First-principles data

Compound & Symmetry & System & experimental value & Functional & Remark & Result \\
\hline
ordered Ge$_{0.5}$Si$_{2.5}$N$_4$ & Pm, #6 & neutral vacant Si site (site 3 of 5), 28-atom host supercell & - & GGA-PBE & doubtful: the moment doesn't fit the electron count, so bands are partly filled on this k-mesh & net spin moment of the cell 0.657 μB; largest spin moment on one atom 0.432 μB \\
SiC & Imm2, #44 & - & SiC (alpha, wurtzite, P63mc): electron mass 0.6 m_e (300 K) & DFT-LDA & doubtful: the gap is so narrow that the bands may be inverted & electron effective mass 0.32 electron masses \\
ZnHg$_2$Be & P2$_1$, #4 & - & - & GGA-PBEsol & - & formation energy 0.21 eV per atom \\
TaNSe(001) surface & P2$_1$/c, #14 & 11.2 Å thick film & - & GGA-PBEsol & - & surface energy 1.35 J/m² \\